{"compound": "ZrO2 (Pca2₁) doped with Ti at 9.38% of the cation sublattice", "system": "zero external stress, one Zr29Ti3O64 SQS supercell, one domain, index 1 for the long axis and 3 for the polar axis, pointing along P relative to fluorite", "method": "r²SCAN+rVV10", "remark": "not checked against measurements", "e33 piezoelectric coefficient [C/m2]": -2.58, "e31 piezoelectric coefficient [C/m2]": -3.59, "e32 piezoelectric coefficient [C/m2]": -2.92, "e15 piezoelectric coefficient [C/m2]": -0.52, "e24 piezoelectric coefficient [C/m2]": 0.63}
{"compound": "bare Ru(0001)", "system": "reaction MoCl5 → MoCl4* + Cl* at a full inhibitor layer of pyridine (bound by pyridine → pyridine*; 2.5 per nm²), less one molecule per cell,, 1.57 nm² cell", "method": "r²SCAN+rVV10", "reacting Mo–Cl bond distance at the saddle point [Å]": 3.07, "reacting Cl–Ru bond distance at the saddle point [Å]": 2.44}
{"compound": "unsupported 2-cation-layer HfO2 (010) slab cleaved from the monoclinic P21/c phase", "system": "adsorbate-free", "method": "HSE06 on r²SCAN+rVV10 geometries", "remark": "not checked against measurements; it may have no barrier to the lower form; only metastable; the k-mesh can miss a band edge", "electron affinity (EA) based on the bulk conduction band edge, averaged over the top and bottom surfaces [eV]": 2.49}
{"compound": "isolated neutral O–La diatomic system", "system": "pair energy minus the sum of the isolated-atom energies, lowest state found", "method": "scalar-relativistic ωB97M-V", "remark": "not checked against measurements", "potential energy of interaction with the atoms 0.2 Å apart [eV]": 8123.9, "potential energy of interaction with the atoms 0.25 Å apart [eV]": 4990.1, "potential energy of interaction with the atoms 0.3 Å apart [eV]": 3294.1, "potential energy of interaction with the atoms 0.4 Å apart [eV]": 1629.5, "potential energy of interaction with the atoms 0.45 Å apart [eV]": 1174.9, "potential energy of interaction with the atoms 0.5 Å apart [eV]": 861.4}
{"compound": "Al3Hf", "space_group": "I4/mmm", "system": "Hf vacancy, D022 structure", "method": "RPBE", "remark": "the same calculation in r2SCAN missed its lab check on diffusion in compounds", "basal-plane migration energy [eV]": 2.65, "Q⊥c (formation plus migration), stoichiometric crystal at 300 °C [eV]": 4.47}
{"compound": "Si(100) 2×1 with both atoms of every dimer bearing one H", "system": "etch step (*Ge)(*Si)(*SiH)SiH + H(g) → (*Ge)(*Si)SiH2 + *SiH• (H• breaking the Si-Si dimer bond; Ge in place of one of the site's Si neighbours), 1.18 nm² supercell", "method": "rev-vdW-DF2//r²SCAN+rVV10", "remark": "not checked against measurements", "reaction energy from the separated reactants to the product [eV]": -1.36}
{"compound": "the gas-phase reaction ZnMe(NEt2) → Zn(NEt2) + Me", "method": "ωB97M-V//PBE0-D3(BJ)", "remark": "this method missed its lab check", "bond strength as the dissociation enthalpy at T = 298 K [kJ/mol]": 324.4, "Gibbs free energy of reaction at 298 K and 1 bar [kJ/mol]": 279, "Gibbs free energy of reaction at 500 K and 1 bar [kJ/mol]": 246, "Gibbs free energy of reaction at 700 K and 1 bar [kJ/mol]": 213}
{"compound": "cyclo[C(C)CCHCHCH] adsorbed on Ni/Si-terminated NiSi(111)", "method": "rev-vdW-DF2", "remark": "the surface itself rearranges", "net charge of the adsorbed species by Bader analysis [e]": -2.79, "adsorption-induced work function shift Δφ for a surface area of 1.16 nm² per adsorbate [eV]": -0.54, "maximum harmonic vibrational wavenumber of the adsorbate [1/cm]": 3126}